Calculated properties

Formula & Space group & Case & Method & Remark & m$_{e}$* [m_0] \\
\hline
ZnTe & R-3m & sheet, 1 layer & rVV10 & - & 0.08 \\
ZrSHCl & No. 160 & - & rev-vdW-DF2 & - & 0.94 \\
HgHI & P1 & sheet, 2 layers & PBEsol+D3(BJ) & - & 0.29 \\
Zr$_{2}$HfSiO$_{8}$ & No. 82 & - & N12 & - & 3.29 \\
NaTaOCl$_{4}$ & No. 12 & freestanding sheet, N = 2 layers & MVS & doubtful: the cells may differ in a second way, such as a distortion that only some of them made, so their differences needn't come from the stated change & 0.95 \\
Ac$_{4}$Ag$_{4}$O$_{4}$SeS$_{3}$ & No. 107 & - & PBEsol & - & 0.21 \\
Y$_{3}$BiMo$_{4}$N$_{12}$ & No. 5 & - & r2SCAN & - & 1.21 \\
ScSbO$_{4}$ & No. 14 & - & PBEsol & - & 0.45 \\
InGaSe$_{3}$ & No. 11 & freestanding sheet, N = 3 layers & rVV10 & - & 0.27 \\
TeSeO$_{4}$ & No. 20 & - & LDA & - & 0.92 \\
HfS2 & R-3m & sheet, 3 layers & HSE06+D3 & - & 0.42 \\
As2OS2 & P1 & sheet, 1 layer & LDA & - & 0.80 \\
K$_{3}$LaF$_{6}$ & No. 12 & - & PBEsol & - & 0.60 \\
Sn3S4Se2 & C2/m & - & PBEsol+D3(BJ) & doubtful & 0.38 \\
BaSn$_{2}$Te$_{3}$ & No. 2 & - & HSE06 & doubtful & 0.16 \\
ZrSnSe$_{4}$ & No. 36 & - & LDA & doubtful & 0.43 \\